DFT results

Formula	Symmetry	Functional	Remark	Result
HgAsP	R3m, rhombohedral	r2SCAN+rVV10	-	elastic constant (C11) 101 GPa; elastic constant (C12) 22.6 GPa; elastic constant (C13) 11.4 GPa; elastic constant (C33) 28.7 GPa; elastic constant (C44) 4.7 GPa; elastic constant (C14) 1.0 GPa
Pt<sub>2</sub>AuAl<sub>2</sub>	P4/mbm, tetragonal	DFT (r2SCAN)	elastically unstable	elastic constant (C11) 207 GPa; elastic constant (C12) 242 GPa; elastic constant (C13) 104 GPa; elastic constant (C33) 378 GPa; elastic constant (C44) 57.5 GPa; elastic constant (C66) 63.0 GPa
Ti<sub>6</sub>As<sub>2</sub>O	C2/m, monoclinic	DFT (r2SCAN)	-	elastic constant (C46) 8.9 GPa
MgH<sub>2</sub>Se<sub>2</sub>O<sub>8</sub>	P2<sub>1</sub>/c, monoclinic	DFT (r2SCAN)	-	elastic constant (C46) 1.7 GPa
Ti<sub>4</sub>C<sub>3</sub>Bi	R-3m, rhombohedral	DFT (r2SCAN)	elastically unstable	elastic constant (C11) 355 GPa; elastic constant (C12) 106 GPa; elastic constant (C13) 73.1 GPa; elastic constant (C33) 241 GPa; elastic constant (C44) -18.1 GPa; elastic constant (C14) 20.0 GPa
La2Pt2O5	P42/m	DFT (r2SCAN)	-	elastic constant (C11) 216 GPa; elastic constant (C12) 101 GPa; elastic constant (C13) 109 GPa; elastic constant (C33) 280 GPa; elastic constant (C44) 54.9 GPa; elastic constant (C66) 57.5 GPa
C6H16Cu2F4N2O6P2	P21/c	r2SCAN+rVV10	-	elastic constant (C46) -2.4 GPa
Sr<sub>2</sub>Ta<sub>2</sub>O<sub>7</sub>	C2/m, monoclinic	DFT (r2SCAN)	-	elastic constant (C46) 12.2 GPa